Calculations on an O atom (neighbours Ga at 1.85 Å (which has 4 O), Ga at 1.86 Å (4 O), Zn at 1.99 Å (4 O); 2.59 Å from the defect) at an O vacancy (charge +1; the missing O was bonded to 2 In and 2 Zn; nearest metals Zn at 1.9 Å, Zn at 2.0 Å, In at 2.4 Å, In at 2.5 Å and Ga at 3.3 Å) in amorphous InGaZnO_x (In/Ga/Zn molar ratio 2/1/1) with DFT-r2SCAN (remark: not checked against measurements; a learned potential made the glass; it may ionize in a larger cell; this form is never the stable one in HSE06) yield a one-third of the trace of the ¹⁷O hyperfine tensor of -29.0 MHz, a ¹⁷O hyperfine tensor eigenvalue closest to zero of -24.4 MHz, an oxygen-17 principal hyperfine parameter A of intermediate magnitude of -24.5 MHz and a principal ¹⁷O hyperfine coupling constant of largest magnitude of -38.1 MHz.
Calculations on an O atom (neighbours Zn at 2.02 Å (which has 4 O), In at 2.09 Å (6 O), In at 2.11 Å (4 O), Zn at 2.15 Å (5 O); 2.71 Å from the defect) at an O vacancy (charge +1; the missing O was bonded to 4 In; nearest metals In at 1.9 Å, In at 2.1 Å, In at 2.5 Å, Zn at 2.9 Å and In at 2.9 Å) in amorphous ternary oxide containing indium and zinc in a mole ratio of 1 to 2 with LAK on r2SCAN geometries (remark: not checked against measurements; a learned potential made the glass; it may ionize in a larger cell; this form is never the stable one in HSE06) yield a one-third of the trace of the ¹⁷O hyperfine tensor of -60.8 MHz, a ¹⁷O hyperfine tensor eigenvalue closest to zero of -50.7 MHz, an oxygen-17 principal hyperfine parameter A of intermediate magnitude of -51.0 MHz and a principal ¹⁷O hyperfine coupling constant of largest magnitude of -80.7 MHz.
With HSE06 on r2SCAN geometries, we obtain for an O atom (neighbours Ga at 1.86 Å (which has 3 O), Ga at 1.86 Å (4 O), Ga at 2.18 Å (4 O); 2.16 Å from the defect) at an O vacancy (charge +1; the missing O was bonded to 3 Ga; nearest metals Ga at 1.2 Å, Ga at 1.8 Å, Ga at 3.3 Å, Ga at 3.6 Å and Ga at 3.6 Å) in amorphous ternary oxide containing indium and gallium in a mole ratio of 1 to 5 (remark: not checked against measurements; a learned potential made the glass; this form is never the stable one in HSE06) a one-third of the trace of the ¹⁷O hyperfine tensor of -233 MHz, a ¹⁷O hyperfine tensor eigenvalue closest to zero of -215 MHz, an oxygen-17 principal hyperfine parameter A of intermediate magnitude of -215 MHz and a principal ¹⁷O hyperfine coupling constant of largest magnitude of -268 MHz.
Calculations on an O atom (neighbours Ga at 1.79 Å (which has 3 O), Zn at 1.93 Å (5 O), Zn at 2.06 Å (6 O); 2.81 Å from the defect) at an O vacancy (charge +1; the missing O was bonded to 1 In, 1 Ga and 2 Zn; nearest metals Ga at 1.9 Å, Zn at 2.2 Å, Zn at 2.3 Å, In at 2.4 Å and Zn at 3.3 Å) in amorphous InGaZnO4 (a-InGaZnO4) with HSE06 on r2SCAN geometries (remark: not checked against measurements; a learned potential made the glass; it may ionize in a larger cell; this form is never the stable one in HSE06) yield a one-third of the trace of the ¹⁷O hyperfine tensor of -41.6 MHz, a ¹⁷O hyperfine tensor eigenvalue closest to zero of -31.9 MHz, an oxygen-17 principal hyperfine parameter A of intermediate magnitude of -32.4 MHz and a principal ¹⁷O hyperfine coupling constant of largest magnitude of -60.6 MHz.
Calculations on an O atom (neighbours In at 2.17 Å (which has 5 O), In at 2.20 Å (5 O), In at 2.31 Å (7 O), In at 2.33 Å (6 O); 3.06 Å from the defect) at an O vacancy (charge +1; the missing O was bonded to 3 In and 1 Ga; nearest metals In at 2.1 Å, In at 2.2 Å, In at 2.5 Å, Ga at 3.2 Å and Ga at 3.2 Å) in amorphous ternary oxide containing indium and gallium in a mole ratio of 1 to 1 with LAK on r2SCAN geometries (remark: not checked against measurements; a learned potential made the glass; this form is never the stable one in HSE06) yield a one-third of the trace of the ¹⁷O hyperfine tensor of -47.9 MHz, a ¹⁷O hyperfine tensor eigenvalue closest to zero of -41.3 MHz, an oxygen-17 principal hyperfine parameter A of intermediate magnitude of -41.6 MHz and a principal ¹⁷O hyperfine coupling constant of largest magnitude of -61.0 MHz.
With DFT-r2SCAN, we obtain for an O atom (neighbours Zn at 1.89 Å (which has 3 O), Ga at 1.92 Å (4 O), Zn at 2.07 Å (4 O); 2.4 Å from the defect) at an O vacancy (charge +1; the missing O was bonded to 1 Ga and 2 Zn; nearest metals Zn at 1.7 Å, Ga at 1.9 Å, Zn at 2.1 Å, Ga at 3.1 Å and Ga at 3.4 Å) in amorphous ternary oxide containing gallium and zinc in a mole ratio of 1 to 1 (remark: not checked against measurements; a learned potential made the glass; this form is never the stable one in HSE06) a one-third of the trace of the ¹⁷O hyperfine tensor of -40.4 MHz, a ¹⁷O hyperfine tensor eigenvalue closest to zero of -32.9 MHz, an oxygen-17 principal hyperfine parameter A of intermediate magnitude of -33.0 MHz and a principal ¹⁷O hyperfine coupling constant of largest magnitude of -55.4 MHz.
With HSE06 on r2SCAN geometries, we obtain for an O atom (neighbours Ga at 1.91 Å (which has 4 O), Ga at 1.94 Å (4 O), In at 2.27 Å (6 O), In at 2.32 Å (5 O); 3.5 Å from the defect) at an O vacancy (charge +1; the missing O was bonded to 1 In, 1 Ga and 1 Zn; nearest metals Ga at 1.9 Å, Zn at 2.0 Å, In at 2.6 Å, In at 3.1 Å and Ga at 3.4 Å) in amorphous InGaZnO_x (In/Ga/Zn molar ratio 1/2/1) (remark: not checked against measurements; a learned potential made the glass; this form is never the stable one in HSE06) a one-third of the trace of the ¹⁷O hyperfine tensor of -83.0 MHz, a ¹⁷O hyperfine tensor eigenvalue closest to zero of -72.0 MHz, an oxygen-17 principal hyperfine parameter A of intermediate magnitude of -72.0 MHz and a principal ¹⁷O hyperfine coupling constant of largest magnitude of -104 MHz.
Calculations on an O atom (neighbours Ga at 1.82 Å (which has 3 O), Zn at 1.92 Å (4 O), In at 2.14 Å (6 O); 2.72 Å from the defect) at an O vacancy (charge +1; the missing O was bonded to 1 Ga and 3 Zn; nearest metals Ga at 1.6 Å, Zn at 2.0 Å, Zn at 2.1 Å, Zn at 2.3 Å and Zn at 3.3 Å) in amorphous InGaZnO_x (In/Ga/Zn molar ratio 1/1/2) with DFT-r2SCAN (remark: not checked against measurements; a learned potential made the glass; this form is never the stable one in HSE06) yield a one-third of the trace of the ¹⁷O hyperfine tensor of -39.4 MHz, a ¹⁷O hyperfine tensor eigenvalue closest to zero of -27.1 MHz, an oxygen-17 principal hyperfine parameter A of intermediate magnitude of -27.6 MHz and a principal ¹⁷O hyperfine coupling constant of largest magnitude of -63.5 MHz.
Calculations on an O atom (neighbours Zn at 1.94 Å (which has 4 O), Zn at 2.00 Å (4 O), In at 2.11 Å (4 O); 3.22 Å from the defect) at an O vacancy (charge +1; the missing O was bonded to 2 In and 2 Zn; nearest metals Zn at 1.7 Å, In at 2.1 Å, Zn at 2.3 Å, In at 2.4 Å and In at 3.8 Å) in amorphous InGaZnO_x (In/Ga/Zn molar ratio 3/1/1) with DFT-r2SCAN (remark: not checked against measurements; a learned potential made the glass; it may ionize in a larger cell; this form is never the stable one in HSE06) yield a one-third of the trace of the ¹⁷O hyperfine tensor of -72.0 MHz, a ¹⁷O hyperfine tensor eigenvalue closest to zero of -55.0 MHz, an oxygen-17 principal hyperfine parameter A of intermediate magnitude of -56.0 MHz and a principal ¹⁷O hyperfine coupling constant of largest magnitude of -104 MHz.
Calculations on an O atom (neighbours Ga at 1.84 Å (which has 4 O), Ga at 1.86 Å (4 O), Zn at 2.08 Å (5 O); 2.91 Å from the defect) at an O vacancy (charge +1; the missing O was bonded to 3 Ga and 1 Zn; nearest metals Ga at 1.7 Å, Ga at 2.0 Å, Ga at 2.4 Å, Zn at 2.6 Å and Ga at 3.6 Å) in amorphous InGaZnO_x (In/Ga/Zn molar ratio 1/4/1) with DFT-r2SCAN (remark: not checked against measurements; a learned potential made the glass; this form is never the stable one in HSE06) yield a one-third of the trace of the ¹⁷O hyperfine tensor of -28.3 MHz, a ¹⁷O hyperfine tensor eigenvalue closest to zero of -17.8 MHz, an oxygen-17 principal hyperfine parameter A of intermediate magnitude of -18.0 MHz and a principal ¹⁷O hyperfine coupling constant of largest magnitude of -49.0 MHz.
Calculations on an O atom (neighbours Zn at 2.06 Å (which has 4 O), In at 2.20 Å (5 O), In at 2.24 Å (5 O), In at 2.53 Å (6 O), In at 2.54 Å (6 O); 2.89 Å from the defect) at an O vacancy holding one H (charge 0; as H on metal; the missing O was bonded to 2 In, 1 Ga and 1 Zn; nearest metals In at 1.7 Å, In at 1.8 Å, Ga at 2.5 Å, Zn at 2.6 Å and Zn at 3.2 Å) in amorphous In-Ga-Zn oxide (In:Ga:Zn = 2:1:3) with HSE06 on r2SCAN geometries (remark: not checked against measurements; a learned potential made the glass; this form is never the stable one in HSE06) yield a one-third of the trace of the ¹⁷O hyperfine tensor of -30.6 MHz, a ¹⁷O hyperfine tensor eigenvalue closest to zero of -20.2 MHz, an oxygen-17 principal hyperfine parameter A of intermediate magnitude of -20.3 MHz and a principal ¹⁷O hyperfine coupling constant of largest magnitude of -51.3 MHz.
Calculations on an O atom (neighbours Zn at 2.09 Å (which has 4 O), Ga at 2.12 Å (4 O), In at 2.16 Å (5 O), Zn at 2.32 Å (5 O); 2.39 Å from the defect) at an O vacancy (charge +1; the missing O was bonded to 2 Ga and 1 Zn; nearest metals Ga at 1.5 Å, Ga at 1.6 Å, Zn at 3.0 Å, Zn at 3.1 Å and Zn at 3.5 Å) in amorphous In-Ga-Zn oxide (In:Ga:Zn = 1:3:6) with LAK on r2SCAN geometries (remark: not checked against measurements; a learned potential made the glass; this form is never the stable one in HSE06) yield a one-third of the trace of the ¹⁷O hyperfine tensor of -103 MHz, a ¹⁷O hyperfine tensor eigenvalue closest to zero of -88.0 MHz, an oxygen-17 principal hyperfine parameter A of intermediate magnitude of -89.0 MHz and a principal ¹⁷O hyperfine coupling constant of largest magnitude of -133 MHz.
Calculations on an O atom (neighbours Ga at 1.94 Å (which has 3 O), Zn at 1.98 Å (4 O), Ga at 2.08 Å (5 O), In at 2.22 Å (5 O); 2.76 Å from the defect) at an O vacancy (charge +1; the missing O was bonded to 1 Ga and 3 Zn; nearest metals Ga at 1.7 Å, Zn at 1.7 Å, Zn at 2.2 Å, Zn at 2.6 Å and Zn at 2.9 Å) in amorphous In-Ga-Zn oxide (In:Ga:Zn = 1:1:4) with LAK on r2SCAN geometries (remark: not checked against measurements; a learned potential made the glass; this form is never the stable one in HSE06) yield a one-third of the trace of the ¹⁷O hyperfine tensor of -26.3 MHz, a ¹⁷O hyperfine tensor eigenvalue closest to zero of -17.0 MHz, an oxygen-17 principal hyperfine parameter A of intermediate magnitude of -17.4 MHz and a principal ¹⁷O hyperfine coupling constant of largest magnitude of -44.7 MHz.
With LAK on r2SCAN geometries, we obtain for an O atom (neighbours Zn at 1.95 Å (which has 4 O), Zn at 1.97 Å (5 O), Zn at 1.98 Å (4 O); H at 2.20 Å; 2.2 Å from the defect) with the most spin in its sphere at interstitial H (charge 0; as H on metal; nearest metals Zn at 1.6 Å, Zn at 1.7 Å, Ga at 2.6 Å, Zn at 2.7 Å and Zn at 2.9 Å) in amorphous ternary oxide containing gallium and zinc in a mole ratio of 1 to 2 (remark: a learned potential made the glass; the structure isn't a minimum in HSE06; this form is never the stable one in HSE06) a one-third of the trace of the ¹⁷O hyperfine tensor of -49.0 MHz, a ¹⁷O hyperfine tensor eigenvalue closest to zero of -16.0 MHz, an oxygen-17 principal hyperfine parameter A of intermediate magnitude of -16.0 MHz and a principal ¹⁷O hyperfine coupling constant of largest magnitude of -113 MHz.
With DFT-r2SCAN, we obtain for an O atom (neighbours Ga at 1.81 Å (which has 3 O), Ga at 1.86 Å (4 O), In at 2.23 Å (6 O); 3.09 Å from the defect) at an O vacancy (charge +1; the missing O was bonded to 2 In and 2 Ga; nearest metals Ga at 1.9 Å, In at 2.0 Å, In at 2.6 Å, Ga at 2.7 Å and Zn at 3.0 Å) in amorphous InGaZnO_x (In/Ga/Zn molar ratio 2/3/1) (remark: not checked against measurements; a learned potential made the glass; this form is never the stable one in HSE06) a one-third of the trace of the ¹⁷O hyperfine tensor of -54.3 MHz, a ¹⁷O hyperfine tensor eigenvalue closest to zero of -37.1 MHz, an oxygen-17 principal hyperfine parameter A of intermediate magnitude of -37.6 MHz and a principal ¹⁷O hyperfine coupling constant of largest magnitude of -88.2 MHz.
With HSE06 on r2SCAN geometries, we obtain for an O atom (neighbours Ga at 1.80 Å (which has 3 O), Zn at 1.94 Å (4 O), Zn at 2.01 Å (4 O); 1.85 Å from the defect) at an O vacancy (charge +1; the missing O was bonded to 2 Ga and 1 Zn; nearest metals Ga at 1.6 Å, Ga at 1.9 Å, Zn at 2.1 Å, Zn at 3.8 Å and Ga at 3.8 Å) in amorphous In-Ga-Zn oxide (In:Ga:Zn = 1:3:2) (remark: not checked against measurements; a learned potential made the glass; this form is never the stable one in HSE06) a one-third of the trace of the ¹⁷O hyperfine tensor of -48.9 MHz, a ¹⁷O hyperfine tensor eigenvalue closest to zero of -35.6 MHz, an oxygen-17 principal hyperfine parameter A of intermediate magnitude of -36.0 MHz and a principal ¹⁷O hyperfine coupling constant of largest magnitude of -74.9 MHz.
Calculations on an O atom (neighbours In at 2.10 Å (which has 5 O), In at 2.11 Å (5 O), In at 2.17 Å (6 O); H at 2.09 Å; 2.09 Å from the defect) at interstitial H (charge 0; as H on metal; nearest metals Zn at 1.8 Å, Ga at 2.6 Å, Zn at 2.8 Å, In at 2.8 Å and In at 3.1 Å) in amorphous InGaZnO_x (In/Ga/Zn molar ratio 4/2/3) with HSE06 on r2SCAN geometries (remark: a learned potential made the glass; the structure isn't a minimum in HSE06; this form is never the stable one in HSE06) yield a one-third of the trace of the ¹⁷O hyperfine tensor of -44.3 MHz, a ¹⁷O hyperfine tensor eigenvalue closest to zero of -28.9 MHz, an oxygen-17 principal hyperfine parameter A of intermediate magnitude of -29.2 MHz and a principal ¹⁷O hyperfine coupling constant of largest magnitude of -74.7 MHz.
With LAK on r2SCAN geometries, we obtain for an O atom (neighbours Ga at 1.85 Å (which has 3 O), Ga at 1.87 Å (4 O), Ga at 2.06 Å (6 O); 2.7 Å from the defect) at an O vacancy (charge +1; the missing O was bonded to 1 In and 2 Ga; nearest metals Ga at 1.5 Å, Ga at 1.9 Å, In at 2.4 Å, Ga at 3.5 Å and Ga at 3.5 Å) in amorphous ternary oxide containing indium and gallium in a mole ratio of 1 to 2 (remark: not checked against measurements; a learned potential made the glass; this form is never the stable one in HSE06) a one-third of the trace of the ¹⁷O hyperfine tensor of -31.0 MHz, a ¹⁷O hyperfine tensor eigenvalue closest to zero of -18.0 MHz, an oxygen-17 principal hyperfine parameter A of intermediate magnitude of -18.5 MHz and a principal ¹⁷O hyperfine coupling constant of largest magnitude of -56.5 MHz.
Calculations on an O atom (neighbours Ga at 1.83 Å (which has 4 O), Ga at 1.88 Å (4 O), Ga at 1.94 Å (3 O); 2.7 Å from the defect) at an O vacancy (charge +1; the missing O was bonded to 3 Ga; nearest metals Ga at 1.8 Å, Ga at 1.9 Å, Ga at 2.9 Å, Zn at 3.7 Å and Ga at 3.7 Å) in amorphous Ga-Zn oxide (Ga:Zn = 5:1) with HSE06 on r2SCAN geometries (remark: not checked against measurements; a learned potential made the glass; this form is never the stable one in HSE06) yield a one-third of the trace of the ¹⁷O hyperfine tensor of -93.0 MHz, a ¹⁷O hyperfine tensor eigenvalue closest to zero of -84.0 MHz, an oxygen-17 principal hyperfine parameter A of intermediate magnitude of -84.0 MHz and a principal ¹⁷O hyperfine coupling constant of largest magnitude of -110 MHz.
Calculations on an O atom (neighbours In at 2.06 Å (which has 5 O), In at 2.20 Å (6 O), In at 2.27 Å (6 O); 3.36 Å from the defect) at an O vacancy (charge +1; the missing O was bonded to 4 In; nearest metals In at 2.1 Å, In at 2.1 Å, In at 2.4 Å, In at 2.4 Å and Ga at 3.8 Å) in amorphous ternary oxide containing indium and gallium in a mole ratio of 2 to 1 with HSE06 on r2SCAN geometries (remark: not checked against measurements; a learned potential made the glass; it may ionize in a larger cell) yield a one-third of the trace of the ¹⁷O hyperfine tensor of -36.3 MHz, a ¹⁷O hyperfine tensor eigenvalue closest to zero of -26.1 MHz, an oxygen-17 principal hyperfine parameter A of intermediate magnitude of -26.3 MHz and a principal ¹⁷O hyperfine coupling constant of largest magnitude of -56.6 MHz.
Calculations on an O atom (neighbours Ga at 1.86 Å (which has 5 O), Zn at 2.01 Å (4 O), In at 2.19 Å (6 O), In at 2.52 Å (6 O); 2.33 Å from the defect) at interstitial H (charge 0; as H on metal; nearest metals Zn at 1.8 Å, In at 2.0 Å, In at 2.7 Å, Zn at 2.9 Å and Zn at 3.6 Å) in amorphous InGaZnO_x (In/Ga/Zn molar ratio 5/1/3) with LAK on r2SCAN geometries (remark: a learned potential made the glass; the structure isn't a minimum in HSE06; this form is never the stable one in HSE06) yield a one-third of the trace of the ¹⁷O hyperfine tensor of -33.5 MHz, a ¹⁷O hyperfine tensor eigenvalue closest to zero of -17.2 MHz, an oxygen-17 principal hyperfine parameter A of intermediate magnitude of -17.4 MHz and a principal ¹⁷O hyperfine coupling constant of largest magnitude of -65.7 MHz.
Calculations on an O atom (neighbours Ga at 1.85 Å (which has 4 O), Ga at 1.97 Å (5 O), Ga at 1.99 Å (5 O); 1.47 Å from the defect) at an O vacancy (charge +1; the missing O was bonded to 3 Ga; nearest metals Ga at 1.7 Å, Ga at 2.1 Å, Ga at 2.4 Å, Ga at 3.2 Å and Ga at 3.4 Å) in amorphous Ga2O3 (a-Ga2O3) with LAK on r2SCAN geometries (remark: not checked against measurements; a learned potential made the glass; this form is never the stable one in HSE06) yield a one-third of the trace of the ¹⁷O hyperfine tensor of -110 MHz, a ¹⁷O hyperfine tensor eigenvalue closest to zero of -97.0 MHz, an oxygen-17 principal hyperfine parameter A of intermediate magnitude of -98.0 MHz and a principal ¹⁷O hyperfine coupling constant of largest magnitude of -137 MHz.
Calculations on an O atom (neighbours In at 2.07 Å (which has 3 O), Zn at 2.08 Å (4 O), Zn at 2.12 Å (4 O), In at 2.22 Å (6 O); 3.11 Å from the defect) at an O vacancy (charge +1; the missing O was bonded to 1 In and 3 Zn; nearest metals In at 1.6 Å, Zn at 2.0 Å, Zn at 2.2 Å, Zn at 2.6 Å and Zn at 3.0 Å) in amorphous InGaZnO_x (In/Ga/Zn molar ratio 5/1/6) with HSE06 on r2SCAN geometries (remark: not checked against measurements; a learned potential made the glass; this form is never the stable one in HSE06) yield a one-third of the trace of the ¹⁷O hyperfine tensor of -48.9 MHz, a ¹⁷O hyperfine tensor eigenvalue closest to zero of -32.0 MHz, an oxygen-17 principal hyperfine parameter A of intermediate magnitude of -32.1 MHz and a principal ¹⁷O hyperfine coupling constant of largest magnitude of -82.6 MHz.
With HSE06 on r2SCAN geometries, we obtain for an O atom (neighbours Ga at 1.83 Å (which has 4 O), Ga at 1.83 Å (3 O), Zn at 2.06 Å (5 O); 3.17 Å from the defect) at an O vacancy (charge +1; the missing O was bonded to 3 Ga; nearest metals Ga at 1.9 Å, Ga at 2.1 Å, Ga at 2.4 Å, Ga at 2.8 Å and Zn at 3.1 Å) in amorphous ternary oxide containing gallium and zinc in a mole ratio of 2 to 1 (remark: not checked against measurements; a learned potential made the glass; this form is never the stable one in HSE06) a one-third of the trace of the ¹⁷O hyperfine tensor of -41.4 MHz, a ¹⁷O hyperfine tensor eigenvalue closest to zero of -31.4 MHz, an oxygen-17 principal hyperfine parameter A of intermediate magnitude of -32.0 MHz and a principal ¹⁷O hyperfine coupling constant of largest magnitude of -60.8 MHz.